Relaxed structures from a DFT study of interstitial Ti in Ga3AlP4 (P-43m)

They can include metastable forms and reference structures, such as a clean host or a free molecule. Learned potentials proposed many of the starting structures, and made any amorphous part.

A periodic cell (Al6Ga18P24Ti, atomic moments summing to 1.4 μB), relaxed in r2SCAN:
49
Lattice="-5.4595 -5.4595 5.4595 -5.4595 5.4595 5.4595 -5.4595 0 -10.9189" pbc="T T T"
Ga -8.184 0.035 -8.166
P -9.605 -1.373 -6.751
P -6.805 1.337 -6.792
P -9.563 4.024 -6.783
Al -10.947 -0.01 -5.403
Al -5.454 -0.04 -5.444
Ga -8.174 2.689 -5.427
Ga -8.193 -2.756 -5.347
P -9.551 -4.145 -4.055
P -12.268 -1.439 -4.089
P -6.809 -1.388 -4.066
P -9.527 1.311 -4.073
P -4.093 1.329 -4.084
P -12.224 4.086 -4.127
Ga -10.906 -2.768 -2.702
Ga -13.643 -0.183 -2.708
Ga -8.172 -0.035 -2.695
Ga -2.732 -0.036 -2.723
Ti -13.636 2.686 -2.711
Ga -10.816 2.701 -2.716
Ga -5.453 2.675 -2.709
P -4.1 -1.39 -1.355
P -9.542 -1.403 -1.35
P -12.254 1.273 -1.316
P -6.815 1.332 -1.331
P -9.526 4.066 -1.331
Ga -8.192 -2.777 0.012
Al -16.345 -0.01 -0.01
Al -5.45 -0.037 0.026
Ga -8.177 2.684 0.03
Al -10.881 -0.07 0.054
P -12.277 -1.409 1.396
P -6.837 -1.393 1.366
P -9.549 1.339 1.393
P -4.099 1.338 1.376
P -6.822 4.055 1.391
Ga -8.194 -0.04 2.743
Ga -10.914 2.693 2.747
Ga -5.46 2.693 2.746
Ga -5.552 -2.753 2.754
Ga -13.63 -0.036 2.754
P -6.837 -4.148 4.113
P -9.549 -1.408 4.105
P -12.276 1.343 4.108
P -6.819 1.315 4.094
Al -10.945 -0.068 5.448
Ga -8.181 2.698 5.387
Ga -8.192 -2.772 5.467
P -9.575 1.276 6.822

A periodic cell (Al6Ga18P24Ti, charge -1, atomic moments summing to 0.9 μB), relaxed in r2SCAN:
49
Lattice="-5.4595 -5.4595 5.4595 -5.4595 5.4595 5.4595 -5.4595 0 -10.9189" pbc="T T T"
Ga -8.181 -0.007 -8.186
P -9.539 -1.355 -6.807
P -6.826 1.373 -6.832
Ga -8.186 -2.737 -5.451
Al -5.488 -0.029 -5.486
Ga -8.193 2.723 -5.469
Al -10.891 5.434 -5.429
P -9.551 -4.085 -4.083
P -6.826 -1.371 -4.09
P -12.269 -1.348 -4.085
P -4.139 1.329 -4.127
P -9.551 1.365 -4.097
P -12.283 4.089 -4.087
Ga -10.918 -2.727 -2.727
Ga -2.731 -0.098 -2.729
Ga -13.639 -0.004 -2.717
Ga -8.191 -0.008 -2.737
Ga -10.917 2.72 -2.73
Ga -5.553 2.727 -2.726
P -15.01 -1.364 -1.366
P -9.566 -1.349 -1.369
P -6.84 1.349 -1.361
P -12.28 1.367 -1.356
P -9.553 4.089 -1.37
P -4.103 -1.392 -1.348
Ga -8.197 -2.736 -0.082
Al -10.92 -0.001 0.008
Al -5.435 0.025 -0.024
Ga -8.194 2.721 -0.004
P -6.77 -1.334 1.317
P -12.302 -1.357 1.351
P -9.569 1.378 1.355
P -4.093 1.351 1.381
P -6.816 4.067 1.359
Ti -8.188 -2.713 2.73
Ga -5.371 -2.735 2.734
Ga -13.656 -0.006 2.728
Ga -8.187 0.091 2.728
Ga -10.925 2.723 2.731
Ga -5.45 2.723 2.735
P -6.79 -4.128 4.139
P -9.611 -1.337 4.144
P -12.286 1.351 4.085
P -6.811 1.377 4.106
Al -10.946 0.026 5.493
Al -5.458 0.003 5.458
Ga -8.183 2.721 5.469
Ga -8.186 -2.729 5.551
P -9.537 1.35 6.829

A periodic cell (Al6Ga18P24Ti, charge -1, atomic moments summing to 0.8 μB), relaxed in r2SCAN:
49
Lattice="-5.4595 -5.4595 5.4595 -5.4595 5.4595 5.4595 -5.4595 0 -10.9189" pbc="T T T"
P -6.841 1.382 -6.818
Al -5.462 0.049 -5.452
Ga -8.175 2.788 -5.487
Ga -8.222 -2.67 -5.425
P -9.555 -4.08 -4.094
P -6.812 -1.329 -4.097
P -9.536 1.439 -4.126
Ga -10.927 -2.776 -2.731
Ga -5.453 -2.678 -2.724
Ga -8.115 0.029 -2.714
Ga -2.733 0.042 -2.73
Ti -10.918 0.053 -2.738
Ga -10.925 2.889 -2.73
P -6.818 -4.05 -1.375
P -4.101 -1.306 -1.358
P -6.813 1.423 -1.353
P -9.544 -1.353 -1.308
P -12.311 1.439 -1.335
P -9.541 4.165 -1.346
Ga -8.155 -2.719 0.032
Al -5.465 0.047 0.008
Ga -8.192 2.781 -0.001
Al -10.923 0.044 0.087
P -1.391 -1.297 1.348
P -9.565 -4.051 1.377
P -12.299 -1.335 1.379
P -6.821 -1.303 1.376
P -9.546 1.43 1.373
P -4.113 1.409 1.373
P -6.828 4.153 1.356
Ga -10.92 -2.678 2.732
Ga -5.465 -2.679 2.726
Ga -13.644 0.042 2.733
Ga -2.746 0.045 2.724
Ga -8.191 0.056 2.726
Ga -5.477 2.78 2.721
P -6.821 -4.051 4.085
P -9.564 -1.299 4.08
P -4.092 -1.331 4.081
P -6.843 1.43 4.085
Ga -8.236 -2.717 5.426
Al -10.925 0.047 5.448
Al -5.472 0.039 5.374
Al -5.469 -5.416 5.455
Ga -8.196 2.78 5.457
P -6.857 -1.348 6.777
P -9.575 1.423 6.808
Ga -8.28 0.04 8.178
P -9.578 -1.331 9.558

A periodic cell (Al12Ga36P48Ti, charge +3, atomic moments summing to 0.7 μB), relaxed in r2SCAN:
97
Lattice="5.4595 10.9189 5.4595 5.4595 5.4595 -10.9189 -5.4595 10.9189 -5.4595" pbc="T T T"
Ga 2.737 21.838 -13.63
P 4.088 12.272 -12.284
P 1.378 14.986 -12.317
P 4.096 23.191 -12.274
Al -0.011 16.376 -11.079
Ga 2.8 19.174 -11.003
Al 5.441 10.913 -10.917
Ga 2.73 13.636 -10.927
P 4.093 9.543 -9.559
P 1.39 12.24 -9.579
P -1.364 14.966 -9.563
P 4.126 14.971 -9.568
P 1.4 17.725 -9.578
P 4.097 20.464 -9.543
Ga 5.469 8.185 -8.217
Ga 2.741 10.887 -8.182
Ga -0.007 13.464 -8.194
Ga 5.488 13.631 -8.172
Ti -0.006 16.378 -8.199
Ga 2.902 16.381 -8.192
Ga 8.186 16.374 -8.185
Ga 5.486 19.102 -8.199
Ga 2.733 21.845 -8.204
Ga 5.454 24.552 -8.224
P 4.069 6.841 -6.862
P 1.361 9.541 -6.833
P 6.804 9.554 -6.835
P -1.39 12.238 -6.801
P 4.097 12.275 -6.836
P 1.366 14.988 -6.818
P 6.834 15.004 -6.825
P 4.132 17.756 -6.798
P 1.388 20.485 -6.808
P 6.83 20.467 -6.834
P 4.114 23.192 -6.834
Ga 2.722 8.183 -5.471
Al 0.006 10.884 -5.453
Al 5.47 10.929 -5.458
Ga -2.732 13.635 -5.455
Ga 8.192 13.639 -5.46
Ga 8.19 19.101 -5.47
Al 5.456 21.804 -5.47
Ga 2.795 13.592 -5.387
Al 5.485 16.358 -5.448
Ga 2.739 19.099 -5.449
Al 0.005 16.371 -5.284
P 1.334 6.841 -4.119
P -1.369 9.543 -4.097
P 4.072 9.569 -4.117
P -4.097 12.272 -4.107
P 1.349 12.27 -4.093
P 6.826 12.281 -4.097
P -1.381 14.973 -4.056
P 4.108 15.017 -4.081
P 9.553 15.007 -4.106
P 6.828 17.745 -4.105
P 1.396 17.755 -4.055
P 4.097 20.461 -4.094
Ga -2.725 10.916 -2.75
Ga 8.181 16.364 -2.763
Ga 2.574 5.455 -2.738
Ga -0.026 8.185 -2.719
Ga 5.458 8.328 -2.737
Ga 2.731 10.932 -2.718
Ga 0.017 13.628 -2.701
Ga 5.46 13.628 -2.73
Ga 2.747 16.361 -2.699
Ga -0.002 19.1 -2.701
Ga 5.459 19.088 -2.734
Ga 2.719 21.806 -2.74
P 1.34 4.065 -1.353
P 1.365 9.548 -1.384
P -1.356 12.247 -1.36
P 4.097 12.28 -1.363
P 1.369 15.002 -1.359
P 6.811 15.028 -1.385
P 4.096 17.744 -1.359
P 1.363 20.468 -1.362
P 4.093 6.807 -1.322
Ga 8.106 13.574 -0.097
Al 0.022 10.91 0.01
Al 5.454 10.924 0
Ga 2.732 13.64 0.002
Al 0.005 16.366 -0.004
Al 5.434 16.361 -0.007
Ga 2.725 19.099 -0.002
Ga 2.661 8.262 0.084
P 1.369 6.793 1.366
P 4.117 9.551 1.376
P 1.373 12.274 1.36
P 6.821 12.282 1.376
P 4.085 15.01 1.363
P 1.362 17.732 1.352
Ga 5.427 13.634 2.72
Ga 2.722 16.375 2.722
P 4.091 12.272 4.091
Al 5.454 10.909 5.45

A periodic cell (Al6Ga18P24Ti, charge +1, atomic moments summing to 2.1 μB), relaxed in r2SCAN:
49
Lattice="-5.4595 -5.4595 5.4595 -5.4595 5.4595 5.4595 -5.4595 0 -10.9189" pbc="T T T"
Ga -8.152 0.028 -8.215
P -9.473 -1.289 -6.758
P -6.811 1.37 -6.821
P -9.552 4.085 -6.822
Al -5.452 -0.016 -5.475
Ga -8.185 2.728 -5.465
Al -10.904 5.443 -5.46
Ga -8.165 -2.75 -5.433
Al -10.933 0.026 -5.442
P -9.551 -4.103 -4.093
P -6.811 -1.366 -4.092
P -4.102 1.35 -4.104
P -9.552 1.38 -4.098
P -12.278 4.087 -4.099
Ga -10.943 -2.745 -2.765
Ga -8.167 0.028 -2.76
Ga -5.474 2.712 -2.755
Ga -10.92 2.725 -2.728
Ga -2.845 -0.132 -2.612
P -9.624 -1.289 -1.445
P -12.296 1.366 -1.376
P -6.825 1.373 -1.363
P -9.556 4.084 -1.369
P -4.161 -1.438 -1.292
Ga -8.317 -2.619 -0.133
Al -10.947 0.025 0.013
Al -5.476 0.019 0.016
Ga -8.193 2.739 -0.005
P -6.808 4.113 1.347
Ti -6.849 -4.072 1.39
P -12.288 -1.365 1.364
P -6.822 -1.365 1.36
P -9.552 1.37 1.362
P -4.096 1.368 1.364
Ga -13.659 -0.018 2.734
Ga -8.172 0.016 2.708
Ga -10.937 2.703 2.723
Ga -5.453 2.741 2.73
Ga -5.327 -2.617 2.854
P -9.482 -1.436 4.015
P -6.81 -4.107 4.102
P -12.284 1.341 4.109
P -6.821 1.371 4.086
Al -10.806 -0.11 5.343
Ga -8.175 -2.75 5.465
Ga -8.175 2.703 5.482
P -6.835 -1.359 6.815
P -9.57 1.341 6.818
Ga -8.201 -0.016 8.197

A periodic cell (Al6Ga18P24Ti, charge +4), relaxed in HSE06:
49
Lattice="-5.4595 -5.4595 5.4595 -5.4595 5.4595 5.4595 -5.4595 0 -10.9189" pbc="T T T"
P -6.814 1.304 -6.862
Ga -8.2 -2.556 -5.474
Ga -8.198 2.549 -5.474
Al -5.463 -0.005 -5.446
P -9.564 -4.119 -4.115
P -6.8 -1.368 -4.08
P -9.582 1.305 -4.084
Ga -10.84 2.815 -2.833
Ga -11.014 -2.648 -2.661
Ga -8.16 -0.007 -2.734
Ga -2.769 -0.024 -2.742
Ga -5.357 2.623 -2.647
P -9.501 -1.409 -1.398
P -4.123 -1.365 -1.38
P -12.294 1.344 -1.371
P -6.841 1.361 -1.372
P -9.577 4.052 -1.322
Ga -8.159 -2.744 0.019
Ti -13.657 0 -0.017
Al -10.74 -0.014 -0.014
Al -5.473 -0.015 -0.014
Al -0.2 -0.014 -0.014
Ga -8.164 2.707 0.017
P -9.551 -4.101 1.328
P -12.301 -1.364 1.334
P -4.097 1.357 1.341
P -6.817 -1.368 1.354
P -1.439 -1.411 1.368
P -9.531 1.368 1.381
P -6.837 4.116 1.359
Ga -5.577 2.622 2.614
Ga -5.488 -2.746 2.705
Ga -8.168 -0.022 2.713
Ga -2.776 -0.006 2.705
Ga -10.908 2.713 2.726
Ga -13.653 -0.015 2.898
P -6.867 -4.092 4.048
P -4.137 -1.365 4.052
P -9.557 -1.345 4.073
P -12.261 1.371 4.102
P -6.843 1.361 4.103
P -4.102 4.094 4.101
Ga -8.232 -2.754 5.414
Al -10.927 -0.027 5.445
Al -5.475 -0.004 5.419
Ga -8.239 2.715 5.408
P -6.822 -1.404 6.753
P -9.594 1.371 6.789
Ga -8.206 -0.017 7.993

A periodic cell (Al6Ga18P24Ti, charge +3, net moment 1 μB), relaxed in HSE06:
49
Lattice="-5.4595 -5.4595 5.4595 -5.4595 5.4595 5.4595 -5.4595 0 -10.9189" pbc="T T T"
P -6.819 -1.348 -9.557
P -6.853 1.341 -6.814
Ga -8.179 -2.707 -5.634
Al -5.374 0.065 -5.523
Ga -8.205 2.75 -5.488
P -9.558 -4.101 -4.118
P -6.79 -1.337 -4.127
P -9.569 1.394 -4.133
P -4.09 1.353 -4.063
Ga -10.921 2.748 -2.765
Ga -11.082 -2.716 -2.741
Ti -8.173 -2.714 -2.746
Ga -2.685 0.002 -2.727
Ga -8.176 0.173 -2.745
P -9.559 -1.343 -1.357
P -12.265 1.354 -1.421
P -6.785 1.393 -1.352
P -9.556 4.06 -1.359
P -4.052 -1.336 -1.348
Al -5.433 0.015 -0.002
Al -10.976 0.064 0.036
Ga -8.147 2.749 0.003
Ga -8.173 -2.71 0.151
P -12.256 -1.4 1.334
P -9.497 1.34 1.329
P -4.088 1.388 1.35
P -6.783 -1.33 1.374
P -6.805 4.118 1.352
Ga -10.893 -2.712 2.74
Ga -5.445 -2.732 2.716
Ga -13.635 -0.143 2.717
Ga -8.151 0.009 2.747
Ga -2.741 0.011 2.685
Ga -10.729 2.745 2.711
Ga -5.447 2.74 2.715
P -6.815 -4.063 4.08
P -9.531 -1.35 4.072
P -4.109 -1.328 4.058
P -12.256 1.36 4.097
P -6.804 1.388 4.082
Ga -8.195 -2.731 5.44
Al -5.461 0.016 5.436
Al -5.523 5.424 5.389
Al -10.827 -0.034 5.501
Ga -8.155 2.729 5.451
P -6.841 -1.335 6.781
P -9.534 1.397 6.813
Ga -8.207 0.002 8.16
P -9.547 -1.343 9.539

A periodic cell (Al6Ga18P24Ti, charge +2, net moment 2 μB), relaxed in HSE06 with forces of up to 0.12 eV/Å left:
49
Lattice="-5.4595 -5.4595 5.4595 -5.4595 5.4595 5.4595 -5.4595 0 -10.9189" pbc="T T T"
P -9.504 -1.266 -6.752
P -6.844 1.371 -6.823
Ga -8.205 -2.752 -5.45
Al -5.486 -0.02 -5.487
Ga -8.228 2.732 -5.484
P -9.606 -4.102 -4.121
P -6.859 -1.357 -4.105
P -4.097 1.346 -4.11
P -9.597 1.388 -4.12
Ga -5.539 -2.757 -2.759
Ga -10.994 -2.748 -2.784
Ga -8.221 0.037 -2.78
Ga -10.968 2.73 -2.756
Ga -5.518 2.72 -2.779
Ga -2.919 -0.201 -2.614
P -9.693 -1.272 -1.472
P -12.349 1.372 -1.409
P -6.866 1.375 -1.387
P -9.607 4.085 -1.39
P -6.887 -4.119 -1.347
P -4.245 -1.462 -1.279
Ga -8.362 -2.575 -0.169
Al -11.006 0.04 -0.01
Al -5.526 0.036 0.004
Ga -8.248 2.739 -0.037
P -12.33 -1.36 1.342
P -6.875 -1.364 1.348
P -1.407 -1.36 1.34
P -9.603 1.375 1.341
P -4.131 1.373 1.34
P -6.871 4.117 1.344
Ti -6.899 -4.072 1.38
Ga -13.72 -0.028 2.706
Ga -8.23 0.033 2.696
Ga -2.729 0.04 2.695
Ga -5.487 2.739 2.716
Ga -5.342 -2.553 2.819
P -6.857 -4.11 4.014
P -9.521 -1.44 3.992
P -6.871 1.378 4.066
P -4.138 4.086 4.077
Al -10.857 -0.14 5.321
Ga -8.205 -2.748 5.434
Al -5.493 5.441 5.424
Al -5.522 0.041 5.464
Ga -8.216 2.707 5.471
P -6.878 -1.358 6.787
P -9.64 1.346 6.806
Ga -8.248 -0.028 8.178

A periodic cell (Al6Ga18P24Ti, charge +1, net moment 3 μB), relaxed in HSE06:
49
Lattice="-5.4595 -5.4595 5.4595 -5.4595 5.4595 5.4595 -5.4595 0 -10.9189" pbc="T T T"
P -6.823 1.371 -6.821
Ga -8.318 -2.614 -5.593
Ga -8.193 2.742 -5.465
Al -5.478 0.015 -5.442
P -9.55 -4.11 -4.103
P -6.822 -1.373 -4.099
P -9.552 1.37 -4.098
P -12.268 4.096 -4.09
Ga -10.933 -2.749 -2.758
Ga -8.171 0.013 -2.753
Ga -2.694 0.03 -2.752
Ga -10.942 2.699 -2.734
Ga -5.324 -2.612 -2.606
P -9.48 -1.441 -1.445
P -6.821 1.371 -1.376
P -4.013 -1.285 -1.291
P -12.287 1.337 -1.343
P -9.626 4.016 -1.287
Al -10.804 -0.115 -0.119
Ga -8.169 -2.753 0.002
Al -5.475 0.029 0.019
Ga -8.174 2.7 0.025
P -12.268 -1.342 1.348
P -9.556 -4.092 1.361
P -6.835 -1.358 1.355
P -9.575 1.339 1.358
Ti -12.304 1.384 1.386
P -4.095 1.383 1.359
P -6.819 4.091 1.359
Ga -10.911 -2.717 2.728
Ga -5.484 -2.745 2.694
Ga -8.203 -0.016 2.738
Ga -2.71 0.032 2.7
Ga -5.462 2.729 2.73
Ga -13.765 -0.135 2.849
P -4.17 -1.284 4.013
P -6.807 -4.091 4.102
P -9.554 -1.372 4.098
P -12.267 1.352 4.09
P -6.835 1.365 4.083
P -4.098 4.085 4.093
Al -5.448 5.446 5.449
Ga -8.184 -2.729 5.453
Al -10.907 -0.014 5.455
Al -5.488 0.027 5.474
Ga -8.162 2.711 5.488
P -6.828 -1.363 6.823
P -9.553 1.354 6.823
Ga -8.202 -0.018 8.194

A periodic cell (Al6Ga18P24Ti, net moment 2 μB), relaxed in HSE06:
49
Lattice="-5.4595 -5.4595 5.4595 -5.4595 5.4595 5.4595 -5.4595 0 -10.9189" pbc="T T T"
Ga -8.166 0.03 -8.21
P -6.814 1.383 -6.83
Ga -8.283 -2.598 -5.558
Ga -8.184 2.744 -5.455
Al -10.905 5.44 -5.464
Al -5.471 0.033 -5.447
P -9.55 -4.133 -4.101
P -6.818 -1.307 -4.103
P -9.562 1.381 -4.091
Ga -10.916 -2.746 -2.77
Ga -2.705 0.026 -2.756
Ga -13.652 -0.022 -2.721
Ga -8.177 0.027 -2.749
Ga -10.958 2.704 -2.724
Ga -5.359 -2.596 -2.642
P -9.481 -1.43 -1.443
P -6.829 1.38 -1.365
P -4.026 -1.301 -1.304
P -12.285 1.323 -1.341
P -9.628 4.023 -1.286
Al -10.807 -0.112 -0.118
Ga -8.152 -2.749 -0.011
Al -5.478 0.026 0.009
Ga -8.188 2.705 0.039
P -9.545 -4.079 1.355
P -6.82 -1.366 1.357
P -12.271 -1.319 1.35
P -9.578 1.321 1.356
Ti -12.305 1.388 1.385
P -4.096 1.376 1.359
P -6.816 4.086 1.365
Ga -5.477 -2.756 2.702
Ga -10.922 -2.714 2.72
Ga -8.205 -0.02 2.729
Ga -5.461 2.72 2.734
Ga -13.769 -0.133 2.854
P -4.157 -1.299 4.026
P -6.812 -4.1 4.103
P -9.555 -1.38 4.094
P -12.268 1.331 4.088
P -6.833 1.357 4.085
P -4.095 4.079 4.094
Ga -8.185 -2.736 5.45
Al -10.914 -0.021 5.45
Al -5.477 0.024 5.477
Ga -8.171 2.699 5.482
P -6.824 -1.369 6.814
P -9.555 1.346 6.824
P -6.822 4.09 6.822

A periodic cell (Al6Ga18P24Ti, charge -1, net moment 1 μB), relaxed in HSE06:
49
Lattice="-5.4595 -5.4595 5.4595 -5.4595 5.4595 5.4595 -5.4595 0 -10.9189" pbc="T T T"
P -6.815 1.379 -6.832
P -9.554 4.082 -6.821
Ga -8.288 -2.606 -5.555
Al -5.467 0.027 -5.45
Ga -8.182 2.738 -5.454
Al -10.905 5.445 -5.462
P -9.563 -4.115 -4.109
P -6.813 -1.323 -4.108
P -9.568 1.377 -4.096
P -12.278 4.094 -4.098
Ga -10.916 -2.746 -2.767
Ga -8.169 0.026 -2.758
Ga -2.7 0.024 -2.759
Ga -13.648 -0.019 -2.715
Ga -10.958 2.697 -2.721
Ga -5.364 -2.605 -2.635
P -9.48 -1.425 -1.444
P -6.826 1.376 -1.361
P -4.027 -1.298 -1.307
P -12.284 1.325 -1.332
P -9.617 4.024 -1.297
Al -10.815 -0.117 -0.108
Ga -8.156 -2.749 -0.011
Al -5.476 0.022 0.012
Ga -8.192 2.698 0.038
P -12.252 -1.348 1.331
P -9.544 -4.084 1.356
P -6.826 -1.357 1.359
P -9.587 1.325 1.355
Ti -12.317 1.377 1.399
P -4.095 1.376 1.358
P -6.814 4.087 1.363
Ga -10.924 -2.721 2.719
Ga -5.478 -2.746 2.699
Ga -8.212 -0.016 2.727
Ga -2.704 0.028 2.705
Ga -5.46 2.727 2.736
Ga -13.751 -0.129 2.838
P -4.155 -1.295 4.029
P -6.811 -4.099 4.099
P -9.561 -1.376 4.096
P -12.259 1.347 4.104
P -6.837 1.358 4.084
Ga -8.184 -2.727 5.448
Al -10.915 -0.014 5.454
Al -5.484 0.022 5.474
Ga -8.172 2.707 5.484
P -6.827 -1.363 6.818
P -9.553 1.346 6.829

A periodic cell (Al6Ga18P24Ti, charge -2), relaxed in HSE06:
49
Lattice="-5.4595 -5.4595 5.4595 -5.4595 5.4595 5.4595 -5.4595 0 -10.9189" pbc="T T T"
Ga -8.162 0.018 -8.205
P -6.827 1.374 -6.816
Ga -8.292 -2.667 -5.553
Al -10.933 0.009 -5.436
Al -5.482 0.006 -5.441
Ga -8.171 2.756 -5.439
P -9.603 -4.115 -4.102
P -6.814 -1.343 -4.103
P -9.553 1.373 -4.105
P -4.111 1.371 -4.093
P -12.267 4.099 -4.102
Ga -10.928 -2.758 -2.754
Ga -8.161 0.005 -2.762
Ga -2.72 0.012 -2.766
Ga -13.63 0.003 -2.708
Ga -10.929 2.698 -2.731
Ga -5.375 -2.663 -2.616
P -15.007 -1.368 -1.367
P -9.491 -1.432 -1.441
P -12.232 1.32 -1.359
P -6.814 1.375 -1.371
P -6.817 -4.11 -1.301
P -4.037 -1.322 -1.312
P -9.597 4.044 -1.314
Al -10.8 -0.071 -0.122
Ga -8.183 -2.757 0.002
Al -5.482 0.009 0.005
Ga -8.182 2.698 0.018
P -12.245 -1.309 1.324
P -9.569 1.318 1.305
P -6.836 -1.358 1.362
Ti -12.311 1.411 1.401
P -4.098 1.365 1.358
P -6.809 4.086 1.365
Ga -10.941 -2.701 2.708
Ga -5.483 -2.741 2.698
Ga -8.219 0.011 2.713
Ga -5.458 2.727 2.741
Ga -13.752 -0.055 2.843
P -4.145 -1.317 4.042
P -6.828 -4.105 4.083
P -9.56 -1.364 4.09
P -6.829 1.353 4.097
Ga -8.19 -2.727 5.442
Al -10.911 -0.005 5.461
Ga -8.166 2.71 5.494
P -6.836 -1.369 6.82
P -9.549 1.347 6.835
Al -10.909 -0.001 10.904

A periodic cell (Al6Ga18P24Ti, charge +4), relaxed in DD-RSH-CAM:
49
Lattice="-5.4595 -5.4595 5.4595 -5.4595 5.4595 5.4595 -5.4595 0 -10.9189" pbc="T T T"
P -6.808 1.3 -6.863
P -9.563 4.097 -6.814
Ga -8.199 -2.555 -5.474
Ga -8.198 2.543 -5.475
Al -5.463 -0.005 -5.446
P -9.565 -4.124 -4.119
P -6.795 -1.365 -4.082
P -9.587 1.3 -4.083
Ga -10.845 2.812 -2.83
Ga -11.009 -2.65 -2.663
Ga -8.158 -0.007 -2.734
Ga -2.772 -0.021 -2.742
Ga -5.362 2.627 -2.649
P -9.501 -1.406 -1.395
P -4.127 -1.361 -1.378
P -12.293 1.339 -1.368
P -6.84 1.36 -1.369
P -9.583 4.051 -1.316
Ga -8.157 -2.743 0.019
Ti -13.657 -0.002 -0.017
Al -10.741 -0.015 -0.015
Al -5.473 -0.012 -0.014
Al -0.199 -0.014 -0.013
Ga -8.162 2.709 0.02
P -9.556 -4.1 1.324
P -12.3 -1.36 1.33
P -4.098 1.355 1.337
P -6.813 -1.364 1.351
P -1.439 -1.408 1.366
P -9.533 1.365 1.379
P -6.833 4.122 1.36
Ga -5.572 2.626 2.617
Ga -5.488 -2.747 2.704
Ga -8.165 -0.02 2.713
Ga -2.778 -0.006 2.705
Ga -10.908 2.713 2.727
Ga -13.654 -0.018 2.902
P -6.864 -4.094 4.051
P -4.142 -1.363 4.054
P -9.562 -1.34 4.071
P -12.257 1.368 4.106
P -6.838 1.362 4.107
Ga -8.234 -2.752 5.41
Al -10.927 -0.028 5.445
Al -5.476 -0.004 5.418
Ga -8.241 2.716 5.408
P -6.816 -1.406 6.747
P -9.598 1.369 6.786
Ga -8.205 -0.02 7.989

A periodic cell (Al6Ga18P24Ti, charge +3, net moment 1 μB), relaxed in DD-RSH-CAM with forces of up to 0.12 eV/Å left:
49
Lattice="-5.4595 -5.4595 5.4595 -5.4595 5.4595 5.4595 -5.4595 0 -10.9189" pbc="T T T"
P -6.816 -1.342 -9.56
P -6.854 1.335 -6.809
Ga -8.179 -2.708 -5.636
Al -5.375 0.064 -5.522
Ga -8.207 2.749 -5.489
P -9.563 -4.103 -4.119
P -6.783 -1.338 -4.129
P -4.093 1.349 -4.064
P -9.573 1.39 -4.136
Ga -10.921 2.748 -2.765
Ga -11.089 -2.717 -2.741
Ti -8.174 -2.711 -2.746
Ga -2.683 0.002 -2.726
Ga -8.176 0.173 -2.745
P -9.566 -1.344 -1.355
P -12.262 1.349 -1.42
P -9.559 4.061 -1.355
P -4.052 -1.332 -1.344
P -6.781 1.389 -1.35
Al -5.433 0.015 -0.002
Al -10.975 0.063 0.035
Ga -8.145 2.749 0.003
Ga -8.174 -2.712 0.152
P -12.252 -1.399 1.33
P -9.497 1.334 1.325
P -4.093 1.386 1.347
P -6.801 4.123 1.348
P -6.779 -1.328 1.372
Ga -10.892 -2.712 2.741
Ga -5.445 -2.732 2.715
Ga -13.635 -0.144 2.717
Ga -8.148 0.009 2.748
Ga -2.743 0.011 2.685
Ga -10.722 2.744 2.711
Ga -5.447 2.742 2.715
P -6.813 -4.063 4.084
P -9.535 -1.345 4.075
P -4.113 -1.326 4.061
P -12.25 1.358 4.098
P -6.799 1.385 4.085
Ga -8.198 -2.73 5.439
Al -5.461 0.015 5.436
Al -5.522 5.427 5.39
Al -10.829 -0.03 5.5
Ga -8.153 2.73 5.451
P -6.841 -1.331 6.777
P -9.536 1.397 6.808
Ga -8.209 0.003 8.159
P -9.551 -1.339 9.543

A periodic cell (Al6Ga18P24Ti, charge +2, net moment 2 μB), relaxed in DD-RSH-CAM:
49
Lattice="-5.4595 -5.4595 5.4595 -5.4595 5.4595 5.4595 -5.4595 0 -10.9189" pbc="T T T"
P -6.837 1.376 -6.823
P -9.512 -1.262 -6.748
Al -5.492 -0.02 -5.488
Ga -8.224 2.732 -5.479
Ga -8.203 -2.743 -5.448
P -9.605 -4.1 -4.125
P -6.851 -1.356 -4.097
P -4.104 1.338 -4.117
P -9.604 1.392 -4.121
Ga -5.533 -2.763 -2.755
Ga -10.992 -2.742 -2.789
Ga -8.221 0.043 -2.782
Ga -10.974 2.736 -2.757
Ga -5.518 2.714 -2.78
Ga -2.928 -0.2 -2.605
P -9.693 -1.266 -1.474
P -6.895 -4.125 -1.358
P -12.349 1.375 -1.404
P -6.863 1.37 -1.378
P -9.618 4.087 -1.387
P -4.246 -1.464 -1.268
Ga -8.365 -2.577 -0.175
Al -11.004 0.042 -0.015
Al -5.525 0.034 0.006
Ga -8.248 2.745 -0.039
P -12.319 -1.355 1.338
P -6.873 -1.363 1.345
P -1.409 -1.35 1.333
P -9.603 1.37 1.335
P -4.135 1.368 1.34
P -6.87 4.124 1.344
Ti -6.897 -4.076 1.376
Ga -13.727 -0.036 2.701
Ga -8.233 0.029 2.697
Ga -2.73 0.041 2.702
Ga -5.483 2.744 2.716
Ga -5.339 -2.56 2.822
P -6.851 -4.12 4.023
P -9.535 -1.435 3.997
P -6.865 1.372 4.063
P -4.132 4.085 4.084
Al -10.857 -0.125 5.319
Ga -8.212 -2.754 5.427
Al -5.485 5.44 5.425
Al -5.522 0.043 5.466
Ga -8.211 2.7 5.472
P -6.88 -1.36 6.774
P -9.63 1.338 6.81
Ga -8.24 -0.033 8.182
